DFT results

Task: estimate the r2SCAN result for a neutral O vacancy (V$_\text{O}$) in triclinic Cu$_{2}$WMoO$_{8}$ (copper tungsten molybdenum oxide) (space group P1) (O-rich chemical potentials).
Answer: energy of formation 2.72 eV